## Ta4W3Pd [Pmmm]
r2SCAN results
CIELAB lightness L*: 82
a*: 0.00
CIELAB b*: 7
C*<sub>ab</sub>: 7

## orthorhombic BaNiF<sub>5</sub> [Immm]
r2SCAN+U results
electron effective mass m<sub>n</sub>* (density of states): 18 mₑ
effective DOS N<sub>c</sub> (T = 300 K): 1.9e+21 cm⁻³
separation between the lowest conduction band and the next one of the same spin: 1.44 eV
hole effective mass: 2.1 mₑ
hole density-of-states effective mass: 10 mₑ
effective density of states in the valence band at 300 K: 8.2e+20 cm⁻³